Simulation summary

RbTl₂TaSe₄ in #121 by hybrid DFT (HSE06) => calculated minimum vertical gap between the valence and conduction bands 2.99 eV, calculated SOC-corrected band gap 2.60 eV, calculated minimum direct band gap with spin-orbit coupling 2.76 eV
La₃Cu₂Al₂ in #71 by DFT (r2SCAN) => elastic stiffness constant C11 48.4 GPa, elastic stiffness constant C12 21.3 GPa, elastic stiffness constant C13 37.2 GPa, elastic stiffness constant C22 92.8 GPa, elastic stiffness constant C23 35.8 GPa, elastic stiffness constant C33 90.6 GPa
PuMgSnH in #129 by DFT (r2SCAN) => calculated band gap E_g 0.00 eV
Zr₆RuIr in #139 by DFT (r2SCAN) => formation energy -0.39 eV per atom